Calculated properties

Q: What does r2SCAN with spin–orbit coupling give for Ag₂InF₅ (silver indium fluoride) [Cmcm, #63]?
A: The SOC-induced valence-band spin splitting is 0.00 meV, the spin-splitting coefficient α_VB is 0.00 eV Å, the conduction-band spin splitting is 0.00 meV and the conduction-band spin-splitting coefficient α is 0.00 eV Å.